* LaYO3 (P-3m1), -0.5% biaxial strain in the (10-10) plane: MACE-MPA-0 (machine-learned potential) lowest zone-center optical phonon frequency (negative if imaginary) 67.93 cm⁻¹
* Li5Cl4Br (Immm): HSE06@PBE computed energy band gap 6.86 eV
* GeO$_8$Si$_3$ (No. 12): hybrid DFT (HSE06) computed energy band gap 5.57 eV
* Co$_8$MoNb$_2$Ti (No. 115): rev-vdW-DF2 density of states N(E) averaged over approximately E$_F$ ± 0.4 eV 1.614 states/eV per atom, spin polarization P close to the Fermi level -9.15 %, largest on-site spin moment 0.412 μ_B
* InGaBi2 (P3m1): DFT-PBEsol ΔH$_f$ 0.09 eV atom⁻¹
* BN (P-6m2): PET-OMat-S (machine-learned potential) (remark: doubtful: it includes the strain energy of another functional's geometry) ΔH$_f$ 1.26 eV atom⁻¹; vs experiment: BN (hexagonal, P63/mmc): formation enthalpy -254.4 kJ/mol (298 K)
* BiSbSnTe$_4$, atomically thin sheet: DFT-PBE electron affinity χ 4.35 eV
* As$_4$Mo$_2$TaW (No. 25), cell parameters taken from TaWMo$_2$P$_4$: DFT-PBE density of states N(E) averaged over approximately E$_F$ ± 0.2 eV 0.451 states/eV per atom
* LuO$_7$ScSi$_2$ (No. 5): DFT-PBE a-axis lattice constant 6.663 Å, unit cell dimension b 8.715 Å, cell parameter along the c axis 4.740 Å, D$_{calc}$ 4.794 g cm⁻³, mean NN distance 1.735 Å, ∠(a, c) of the conventional cell 102.3 degrees
* H$_5$K$_3$Zn (No. 140): HSE06@PBE computed lowest direct bandgap 4.852 eV
* ZrSnH4 (R-3m): DFT-PBE ΔH$_f$ -0.05 eV atom⁻¹
* Br$_2$CsK (No. 164): DFT-PBE ΔH$_f$ -1.83 eV atom⁻¹